Computed values

TiSiC2 in #156 | rev-vdW-DF2 | harmonic average of the effective mass of holes over crystal directions 0.601 m_e
Li4HfCO6 in #5 | r2SCAN+rVV10 | mean atomic volume 10.5 Å³ per atom
ordered Ga0.6Al0.4P0.6As0.4 in #160, sheared by +4.5% between the [0001] and [1-100] axes | GFN1-xTB (tight binding) | total energy per atom referenced to zero strain 4.170 meV per atom | τ 1.311 GPa
CoCu2 in #164 | DFT-PBE | magnetic moment 0.50 μB per atom